Computed values

At the HSE06 on r2SCAN geometries level, the perfect basal screw dislocation in AlN (P63mc) (Burgers vector 1/3⟨11-20⟩, line along ⟨11-20⟩, core structure: glide set, reconstructed with a double period, dipole array with cores 15 Å apart) (remark: not checked against measurements) shows a line energy (core and elastic parts) of 1.986 eV/Å.
According to dielectric-dependent r2SCAN hybrid on r2SCAN geometries, the interstitial Frank partial in SiC (#216) (b = 1/3⟨111⟩, ξ = ⟨110⟩, SF plane (111), best core geometry from the search, dipole configuration under periodic boundary conditions, core spacing 15 Å) (remark: not checked against measurements; the cell has little or no gap, so it may not be converged; an electronic state is unsure) has a line energy (core, elastic and stacking fault parts, mean of the C and Si cores) of 2.722 eV/Å.